First-principles data

compound; space group; method; result
V2P2O7; C2/c; r2SCAN+U; "slope of wavenumber versus pressure for the highest mode at the Brillouin zone centre 4.06 cm⁻¹ per GPa; mode Grüneisen parameter of the highest-frequency zone-center phonon 0.42; pressure coefficient of the highest-frequency Raman mode 4.06 cm⁻¹ per GPa; bulk modulus B under hydrostatic conditions 120 GPa; maximum zone-center phonon frequency without the nonanalytic correction 1152 cm⁻¹"
Mo2Mn3Ge3; P63/mcm, no. 193; r²SCAN; "slope of wavenumber versus pressure for the highest mode at the Brillouin zone centre 4.60 cm⁻¹ per GPa; mode Grüneisen parameter of the highest-frequency zone-center phonon 2.14; pressure coefficient of the highest-frequency Raman mode 3.56 cm⁻¹ per GPa; γ_min for Γ-point modes with ω > 50 cm⁻¹ 0.48; bulk modulus B under hydrostatic conditions 145 GPa; maximum zone-center phonon frequency without the nonanalytic correction 312 cm⁻¹"
CoNiSi4; I41/amd, no. 141; r²SCAN; "slope of wavenumber versus pressure for the highest mode at the Brillouin zone centre 4.09 cm⁻¹ per GPa; mode Grüneisen parameter of the highest-frequency zone-center phonon 1.76; pressure coefficient of the highest-frequency Raman mode 4.29 cm⁻¹ per GPa; γ_min for Γ-point modes with ω > 50 cm⁻¹ 1.31; bulk modulus B under hydrostatic conditions 189 GPa; maximum zone-center phonon frequency without the nonanalytic correction 438 cm⁻¹"
MnP-type IrSi; -; r²SCAN; "slope of wavenumber versus pressure for the highest mode at the Brillouin zone centre 1.71 cm⁻¹ per GPa; mode Grüneisen parameter of the highest-frequency zone-center phonon 0.84; pressure coefficient of the highest-frequency Raman mode 5.13 cm⁻¹ per GPa; γ_min for Γ-point modes with ω > 50 cm⁻¹ 0.40; bulk modulus B under hydrostatic conditions 214 GPa; maximum zone-center phonon frequency without the nonanalytic correction 434 cm⁻¹"
CoGe; Pnma, no. 62; r²SCAN; "slope of wavenumber versus pressure for the highest mode at the Brillouin zone centre 3.19 cm⁻¹ per GPa; mode Grüneisen parameter of the highest-frequency zone-center phonon 1.61; pressure coefficient of the highest-frequency Raman mode 3.19 cm⁻¹ per GPa; γ_min for Γ-point modes with ω > 50 cm⁻¹ 0.51; bulk modulus B under hydrostatic conditions 151 GPa; maximum zone-center phonon frequency without the nonanalytic correction 300 cm⁻¹"
Ir8Pt8BeSi7; F-43m, no. 216; r²SCAN; "slope of wavenumber versus pressure for the highest mode at the Brillouin zone centre 3.85 cm⁻¹ per GPa; mode Grüneisen parameter of the highest-frequency zone-center phonon 2.11; pressure coefficient of the highest-frequency Raman mode 3.85 cm⁻¹ per GPa; γ_min for Γ-point modes with ω > 50 cm⁻¹ 1.13; bulk modulus B under hydrostatic conditions 253 GPa; maximum zone-center phonon frequency without the nonanalytic correction 463 cm⁻¹"
TiW4Si3; I4/mcm, no. 140; r²SCAN; "slope of wavenumber versus pressure for the highest mode at the Brillouin zone centre 2.60 cm⁻¹ per GPa; mode Grüneisen parameter of the highest-frequency zone-center phonon 1.30; pressure coefficient of the highest-frequency Raman mode 2.96 cm⁻¹ per GPa; γ_min for Γ-point modes with ω > 50 cm⁻¹ 1.14; bulk modulus B under hydrostatic conditions 255 GPa; maximum zone-center phonon frequency without the nonanalytic correction 508 cm⁻¹"
CuAl4BSe8; F-43m; r²SCAN; "slope of wavenumber versus pressure for the highest mode at the Brillouin zone centre 6.35 cm⁻¹ per GPa; mode Grüneisen parameter of the highest-frequency zone-center phonon 1.16; pressure coefficient of the highest-frequency Raman mode 6.35 cm⁻¹ per GPa; γ_min for Γ-point modes with ω > 50 cm⁻¹ 0.27; bulk modulus B under hydrostatic conditions 80 GPa; maximum zone-center phonon frequency without the nonanalytic correction 438 cm⁻¹"
MnPt3O8; R-3m, no. 166; r²SCAN; "slope of wavenumber versus pressure for the highest mode at the Brillouin zone centre 1.77 cm⁻¹ per GPa; mode Grüneisen parameter of the highest-frequency zone-center phonon 0.30; pressure coefficient of the highest-frequency Raman mode 3.89 cm⁻¹ per GPa; γ_min for Γ-point modes with ω > 50 cm⁻¹ -0.21; bulk modulus B under hydrostatic conditions 103 GPa; maximum zone-center phonon frequency without the nonanalytic correction 609 cm⁻¹"